Computed values

We ran harmonic transition-state theory on optB88-vdW//rev-vdW-DF2 on the reaction Ru(cyclo[C(CH2)CHCHCHCH])(MeCp)* → Ru(MeCp)* + cyclo[C(CH2)CHCHCHCH]* on Ru(0001) (remark: the same calculation in rev-vdW-DF2 missed its lab check on barriers; an adsorbate's ring lies on the surface, and has nearly left its metal) and found that its log10 of the forward rate constant in s⁻¹ (200 °C) is 13.0, its log10 of the forward rate constant in s⁻¹ (300 °C) is 13.1 and its log10 of the forward rate constant in s⁻¹ (400 °C) is 13.1. We ran harmonic transition-state theory on RPBE//rev-vdW-DF2 on the reaction Rh(Me-amd)(CO)2* → Rh(Me-amd)(CO)* + CO* on Rh(111) precovered with 1.9 Me-amd per nm² (1.57 nm² cell, Me-amd: N,N'-dimethylacetamidinate) (remark: may be too fast, as any rise to the separated fragments isn't counted) and found that its log10 of the forward rate constant in s⁻¹ (200 °C) is 13.0, its log10 of the forward rate constant in s⁻¹ (300 °C) is 13.1, its log10 of the forward rate constant in s⁻¹ (400 °C) is 13.1 and its log10 of the reaction probability per collision from the gas (300 °C, if the layer doesn't block it) is -7.3.